DFT results

With r²SCAN, we obtain for scheelite hafnium germanate (biaxially strained by +2.4% in the (001) plane) a static k value of 17.1.